the Si-O bond-breaking step in wet etching of a silylated oxide or low-k film by aqueous OH⁻ (cluster model Si(CH2CH2CF3)(CH3)2-OSiH3) (3 extra explicit H2O, [etchant] = 1 M, associative pathway) was studied in ωB97M-V/SMD//B3LYP-D4 (remark: this method missed its lab check), where its ΔE_elec of the reactant complex vs. separated reactants equals -29.7 kJ/mol, its relative electronic energy of TS1 (Si–O bond forming, separated reactants = 0) equals -3.9 kJ/mol, its electronic energy of the intermediate (IM, adduct) relative to the separated-reactant asymptote equals -17.1 kJ/mol, its electronic energy of the second saddle point (Si-O breaking) relative to the separated-reactant asymptote equals -13.5 kJ/mol and its electronic energy of the post-reaction complex with respect to the separated reactants equals -72.1 kJ/mol.
Within HSE06//r²SCAN+rVV10, the reaction H(surface) + HI(g) → I(surface) + H2(g) on H-terminated 4H-SiC(0001) (one H per top Si) with 3.1 H per nm² replaced by I (A = 0.98 nm² per surface cell) (remark: r2SCAN+rVV10 missed its lab check on metals; on the hexagonally stacked one of this polytype's two terraces) is found to have an integral reaction energy at this coverage, averaged from zero coverage of -0.54 eV and a mean energy change of the reaction on going from 1.0 nm⁻² to this coverage of -0.53 eV.
Zn2SnO4 (P4122) with Sb on 3.12% of the Zn sites (7.7×10²⁰ cm⁻³) (periodic array of neutral dopants, site beside 4 O, at the undoped r2SCAN lattice, site symmetry 2, no spin-orbit coupling) was studied in r2SCAN (remark: not checked against measurements), where its ratio of doped to pristine band group velocity at the Fermi level, with supercell folding corrected for equals 0.90, its unfolded spectral weight at the Fermi level equals 86 %, its Sb character of the band at the Fermi surface equals 2.8 % and its projection of the pristine host band onto the atom the dopant replaces, at the Fermi surface equals 1.0 %.
Within TASK on r²SCAN geometries, Se-doped cubic BN (F-43m) with 6.25% of the N sites substituted (5.3×10²¹ cm⁻³) (neutral dopants in a periodic supercell, undoped r2SCAN lattice parameters, without SOC) (remark: the same calculation in HSE06 missed its lab check) is found to have a m*_opt (undoped host, rigid bands, same electron concentration) of 0.456 m0 and a bare plasma energy for the same number of electrons in the rigid bands of the undoped host of 4.01 eV.
Within r²SCAN+rVV10, polar orthorhombic Hf0.5Zr0.5O2 (space group 29) with cation-site Lu at 6.25% and compensating O vacancies on 1.56% of the O sublattice (+2% biaxial strain relative to the polar phase's (001) plane, lowest-energy orientation for this phase, one Hf15Zr15Lu2O63 SQS cell) (remark: not checked against measurements) is found to have a total energy difference with respect to the Pca2_1 ferroelectric film of -14.7 meV per formula unit.
Within r²SCAN+rVV10, a surface Ga atom (bonded to 3 N, and to F of the adsorbate; 0.2 Å above the adsorbate-free surface's top heavy atom; one of 3 alike) beside reacted NF3 (split into N2 (with N from the slab, on Ga) and 3 × F (on Ga)) on clean GaN(10-10) surface (adsorbed at an areal density of 1.01/nm²) (remark: other products may be lower) is found to have a length of the shortest gallium–nitrogen bond of 1.91 angstrom, a largest bond length d(Ga–N) of 2.17 angstrom and a Ga–F(ads) bond length of 1.74 angstrom.
Within HSE06 ΔSCF on r²SCAN+rVV10 geometries, a C atom (in C4H10AlO; bonded to 3 H and C; one of 2 alike) of reacted AlMe2(OiPr) (split into C4H10AlO (on Ge and Si) and CH3 (on Si)) on buckled-dimer Si0.5Ge0.5(100)p(2×2) surface without adsorbates (adsorbed at an areal density of 0.82/nm²) (remark: its lab check passed, but had no case like this; one random arrangement of the alloy; other products may be lower) is found to have a binding energy Eb of the carbon 1s level with respect to the vacuum level of the surface without adsorbates (calibrated to one measured line) of 290.33 eV.
Within harmonic transition-state theory on rev-vdW-DF2, the elementary step (CH3)3CNH2* → (CH3)3CNH* + H* on Br-covered Mo(110) with 5.3 preadsorbed Br atoms per nm² (lateral cell area: 1.12 nm²) (remark: this method missed its lab check on clean surfaces' barriers; the layer rearranges into a higher form than its reference, and a lower one may exist; any barrier to entering the layer is left out; may be too fast, as any rise to the separated fragments isn't counted) is found to have a log10 of the probability of reaction per impinging gas molecule at 300 °C, provided the layer does not block it of -4.3.
Within HSE06, an As dangling bond (backed by one As, one Ga and one In) with added SH near the interface of Al2O3 on As-terminated In0.5Ga0.5As(001) (interface 2: In0.5Ga0.5As(001)/Al2O3, lower In0.5Ga0.5As face, As termination, 1.3 Å into In0.5Ga0.5As) (remark: one site in one model; the passivant doesn't stay bonded at the defect; the defect moves or rebonds away from this site; its depth differs with its charge; this method missed its lab check) is found to have an isotropic 75As hyperfine parameter at the most spin-polarized atom in charge state -1 of 82.4 MHz.
Within TASK, an O vacancy near the interface of SiO2 on the ±c polar faces of 4H-SiC (0.7 Å into a-SiO2 from interface 2 (a-SiO2 on C-face (000-1) 4H-SiC)) (remark: one site in one model; a metastable level in HSE06; the defect moves or rebonds away from this site; the same calculation in HSE06 missed its lab check) is found to have a Fermi level above the 4H-SiC VBM at which charge states -1 and -2 have equal formation energy of 2.63 eV.
Within r²SCAN molecular dynamics, the recoil ejection of MoF from the surface of single-layer MoS2 in which S has been replaced by F at a density of 2.9 per square nanometre (MoF with its bridging ligands kicked collectively along the outward normal, 3 Mo–S + 2 Mo–F + 1 F–Mo bonds to the surface, Mo depth 1.51 Å below the top atom, cell area 1.40 nm², 0 K) (remark: not checked against measurements; it probably has to squeeze past another atom; the threshold for a recoil of one of its atoms alone could be quite different) is found to have a threshold recoil energy at which the Mo leaves as MoF2 of 11.0 eV.
A Zn atom (bonded to 4 O; 3.25 Å from the defect) at interstitial H (charge +1; as a hydroxyl; nearest metals Ga at 2.4 Å, In at 2.6 Å, In at 2.8 Å, In at 2.9 Å and Zn at 3.2 Å) in amorphous In-Ga-Zn oxide (In:Ga:Zn = 10:1:1) was studied in LAK on r²SCAN geometries (remark: such values missed their lab check; a learned potential made the glass; includes a lasting rearrangement of the glass), where its ⁶⁷Zn quadrupolar coupling constant C_Q equals 17.7 MHz.
Within RPBE + transition-state theory with a kT/h prefactor, a regular Hf-O bond near the interface of HfO2 on In-terminated InP(001) (3.0 Å into the amorphous HfO2 from interface 1, the upper cation-terminated (001) face of InP against HfO2, total charge 0, reaction: Hf-O + H2 → Hf-H + H-O) (remark: one path at one site in one model; the bonds that change differ from those named; not checked against measurements) is found to have a lg(kf/s⁻¹), ZPE-corrected, at 125 °C of 6.5, a lg(kf/s⁻¹), ZPE-corrected, at 400 °C of 9.4, a log10(k_rev/s⁻¹) with zero-point energy correction at 125 °C of 8.8 and a log10(k_rev/s⁻¹) with zero-point energy correction at 400 °C of 10.7.
SrTiO3(001) (tetragonal, TiO2-terminated), starting from the bare surface, with 0.8 O per square nanometre exchanged for 2 Br apiece (A = 1.21 nm² per surface cell) was studied in r²SCAN+rVV10, where its vacuum-level shift ΔE_vac from the unmodified surface, with the slab-interior potential as reference equals 0.88 eV.
Cu diffusion along the coincidence interface of Ru(0001) with Ti-terminated TiN(111) (matched at 16:13 surface cells, rotated by 13.9°, TiN strained by 0.3% and 0.3%) was studied in PBEsol (remark: the same calculation in r2SCAN missed its lab check; an idealized interface), where its activation energy for diffusion along [2-1-10] (including any defect formation energy) equals 4.13 eV, its activation energy for diffusion along [01-10] (including any defect formation energy) equals 4.13 eV, its change in diffusion activation energy from bulk to boundary (direction of lowest activation energy) equals -0.89 eV and its ΔQ + E_seg for the direction of lowest activation energy, with ΔQ = Qgb − Q_bulk equals -1.55 eV.
Within a mean-field microkinetic model on optB88-vdW//rev-vdW-DF2 (worse than guessing on published processes), thermal atomic layer deposition of NiSi on the Ni/Si-terminated NiSi(010) surface (axes b < a < c) using NiCl2 followed by SiH2I2 (doses: 10 Pa for 2 s then 100 Pa for 10 s, with 5 s purges) (remark: this model missed its lab check; growth may be false or begin too cold, as the functionals may put it too far downhill; growth from the precursor alone may be false; some by-products' volatility is assumed; saturation is unsure, as dense layers rebuild the surface; a dose's limit may be the assumed depth at some temperatures; near this end, the deposit may be partly another silicide or the metal; near this end, growth that counts as self-limited may still rise with the dose; near this end, the cycles swing, perhaps falsely, and their mean is taken) is found to have a lowest deposition temperature within the ALD window, scanned from 50 to 400 °C of 250 °C.
Within r²SCAN on HSE06 geometries, the (Al_Ge–V_O) defect complex in alpha-quartz germanium dioxide (P3_121, trigonal) (charge 0, spin 1/2, about C1 symmetry, nucleus: O with 2 Ge at 1.74 to 1.75 Å, 3.32 Å from the atom with the most spin) (remark: in a test radical the isotropic part was over 25% off the all-electron value) is found to have an isotropic hyperfine interaction with the oxygen-17 nucleus of -8.70 MHz and an anisotropic ¹⁷O hyperfine coupling constant b (A∥ = a + 2b) of -1.03 MHz.
The band of the O-C stretch of CH2 bonded to C and O (mixed with the C-C stretch of CH3 bonded to C; one mode per cell) at the reacting site after the step O-H* + SiMe3(OEt) → O-SiMe2(OEt)* + CH4 on amorphous SiO2 surface with 4.1 OH groups per nm² (A_cell = 1.5 nm²) was studied in rev-vdW-DF2 (remark: one small patch, and a learned potential made the glass; the product may have lower forms), where its average length of the stretching bonds equals 1.455 angstrom.
Within RPBE, Mn diffusion along the coincidence interface of Cu(111) with Al-terminated wurtzite AlN(0001) (matched at 13:9 surface cells, rotated by 13.9°, AlN strained by -2.2% and -2.2%) (remark: the same calculation in r2SCAN missed its lab check; an idealized interface) is found to have a ΔE_sub of Mn relative to the most stable Mn state there of 0.00 eV and an energy difference between the substitutional Mn–vacancy pair on Cu sites and the most stable state of Mn there of 0.96 eV.
Within HSE06-D3(BJ)//r²SCAN+rVV10, the reaction O-H* + Ta(NMe2)5 → O-Ta(NMe2)4* + HNMe2 (first ligand exchange) on OH-terminated β-Ga2O3(010) with 5.8 terminal OH/nm² plus 5.8 bridging OH/nm² (lateral cell area of 1.37 nm²) (remark: r2SCAN+rVV10 missed its lab check on barriers; other bonds change too) is found to have a backward barrier from the adsorbed products of 0.62 eV.
Within r2SCAN, the (Si_Hf–O_i) defect complex in hafnium oxide (Pca2_1, orthorhombic) (charge +2, at a 3-fold site of O, C1 symmetry, local vibrational mode: the 3rd highest of 4) is found to have a fraction of the mode's kinetic energy on an O atom 1.66 Å from the defect's Si (larger fraction of 2 such atoms) of 0.30, a kinetic energy distribution (KED) fraction for the more weakly contributing of 2 O atoms located 1.66 Å from the defect Si of 0.23, a KE(defect Si)/KE(mode) of 0.21, a modal KE fraction (O neighbor, 1.46 Å from defect O) of 0.07, a fraction of the mode's kinetic energy on the defect O whose nearest-O distance is the shorter of 0.06 and a fraction of the mode's kinetic energy on one O atom 1.72 Å from the defect Si atom of 0.05.
Within harmonic transition-state theory on rev-vdW-DF2, the elementary step CH4* → CH3* + H* on CoAl(110) (Al/Co termination, Al(CH3) precoverage 6.6 nm⁻²) (lateral cell area: 0.91 nm²) (remark: this method missed its lab check on clean surfaces' barriers; the barrier may be too high, as the path starts above the reactants' lowest state) is found to have a log10 of the rate constant of the forward reaction in s⁻¹ at 200 °C of -2.6, a log10 of the rate constant of the forward reaction in s⁻¹ at 300 °C of -0.4, a log10 of the rate constant of the forward reaction in s⁻¹ at 400 °C of 1.2 and a log10 of the probability of reaction per impinging gas molecule at 300 °C, provided the layer does not block it of -12.1.
An O atom (bonded to 1 In and 2 Ga; 2.58 Å from the defect) at interstitial H (charge -1; as H on metal; nearest metals In at 1.8 Å, In at 2.0 Å, Ga at 2.7 Å, Ga at 2.9 Å and Ga at 3.0 Å) in a-InGaO (In:Ga = 1:2) was studied in LAK on r²SCAN geometries (remark: such values missed their lab check; a learned potential made the glass; usually not the lowest form at this charge), where its ¹⁷O quadrupolar coupling constant C_Q equals -4.68 MHz.
the reaction HCOOH* → COOH* + H* on Rh(211) precovered with 1.7 hfac per nm² (1.78 nm² cell, hfac: hexafluoroacetylacetonate) was studied in harmonic transition-state theory on rev-vdW-DF2 (remark: this method missed its lab check on clean surfaces' barriers; the layer has a lower arrangement that the search missed; the search may have missed a lower arrangement of the layer; the saddle is mainly another motion than the bond's breaking), where its log10 of the rate constant of the forward reaction in s⁻¹ at 200 °C equals 8.3, its log10 of the rate constant of the forward reaction in s⁻¹ at 300 °C equals 9.1, its log10 of the rate constant of the forward reaction in s⁻¹ at 400 °C equals 9.7 and its log10 of the reverse rate constant in s⁻¹ at 300 °C, per site at unit coverages equals 2.7.
Within HSE06 on r²SCAN geometries, an O atom (neighbours In at 2.03 Å (which has 5 O), In at 2.12 Å (5 O), In at 2.17 Å (5 O); 2.7 Å from the defect) at an O vacancy (charge 0; the missing O was bonded to 3 In; nearest metals In at 1.7 Å, In at 2.1 Å, In at 2.5 Å, In at 3.1 Å and In at 3.1 Å) in amorphous In-Ga-Zn oxide (In:Ga:Zn = 4:1:1) (remark: such values missed their lab check; a learned potential made the glass; it may ionize in a larger cell) is found to have a ¹⁷O quadrupolar coupling constant C_Q of 5.44 MHz and an asymmetry parameter η of the electric field gradient tensor of 0.42.
Within r2SCAN, an In atom (bonded to 5 O; to 6 O without the defect; 2.36 Å from the defect) at an O vacancy (charge 0; the missing O was bonded to 3 In and 1 Zn; nearest metals In at 1.6 Å, In at 2.1 Å, In at 2.4 Å, Zn at 2.7 Å and In at 3.7 Å) in a-InZnO (In:Zn = 2:1) (remark: not checked against measurements; a learned potential made the glass; it may ionize in a larger cell; with the core hole its sign may differ) is found to have an initial-state In 1s core-level binding energy shift relative to the In average in the defect-free film of 0.38 eV and a change in the atom's initial-state In 1s binding energy on introducing the defect of 0.34 eV.
Within rev-vdW-DF2//r²SCAN+rVV10, the reaction 1/2 Br2(g) → Br(surface) on initially unpassivated InP(110) with bromine adsorbed to an areal density of 4.1 atoms/nm² (A = 1.47 nm² per surface cell) (remark: r2SCAN+rVV10 missed its lab check on metals; a rebuilt layer, which a real surface needn't reach) is found to have an integral reaction energy at this coverage, averaged from zero coverage of -1.64 eV and a mean energy change of the reaction on going from 2.7 nm⁻² to this coverage of -1.61 eV.
Within r2SCAN, the point defect La_Hf in HZO (Pc, monoclinic) (overall spin moment 2 μB when the defect charge is +1, 1 μB when it is 0) (remark: the same atoms are lower as another defect; such values missed their lab check) is found to have an effective vibrational quantum ħΩ at charge +1 along the generalized coordinate Q between charge states +1 and 0 of 23 meV, a reorganisation energy λ for q = 0, starting at the q = +1 equilibrium geometry of 0.88 eV, a Huang–Rhys factor in charge state 0, starting from the geometry of charge state +1 of 24, an effective vibrational quantum ħΩ at charge 0 along the generalized coordinate Q between charge states +1 and 0 of 29 meV and a full width at half maximum of the emission band at 0 K for electron capture at charge +1 of 0.41 eV.
The band of the symmetric Ru-C stretch of CH2 bonded to C and three Ru (mixed with the skeletal bend at Ru bonded to C and 9 Ru; one mode per cell) at the reacting site before the step Et* → CH2=CH2* + H* (earlier: Et is adsorbed alone) on pristine Ru(0001) slab (A_cell = 1.0 nm²) was studied in PBEsol (remark: such values missed their lab check in r2SCAN+rVV10), where its ω_harm equals 379 cm-1.
Within B3LYP-D4/C-PCM, the first intermediate in the aqueous cleavage of the Si-Si bond of SiF3-SiH2SiH3 (a cluster model of silicon) by HF2⁻ (3 further explicit waters, etchant at 1 mol/L, associative path; at this point: adduct) is found to have a r(Si–Si_leaving) of 2.344 angstrom.
Within PBEsol on r²SCAN geometries, Ge migration by the vacancy mechanism in IrO2 (P42/mnm) (on Ir's site, paired with a vacancy of Ir) (remark: not checked against measurements) is found to have an Eb(solute–vacancy), with Eb > 0 for attraction of 0.00 eV.
The ligand transfer O* + NbCl5 → O-NbCl4* + Cl*, which hands Cl to a top Mg atom (originally bonded to 5 O) on clean MgO(100) surface (A = 1.41 nm² per surface cell) was studied in HSE06-D3(BJ)//r²SCAN+rVV10 (remark: not checked against measurements; a higher saddle may lie on the way; the ligand ends on another atom; the saddle may be that of another motion), where its reaction barrier with respect to the adsorbed reactant equals 1.43 eV, its transition-state energy vs. reactants at infinite separation equals -1.75 eV and its activation barrier in the reverse direction equals 0.21 eV.